formula, symmetry, functional, hole mass (harmonic mean over directions) [m_e]
In3AlP2As2, Cm, vdW-DF-C09, 0.126
HfPtSe4, P2/m, r²SCAN+D3(BJ), 0.381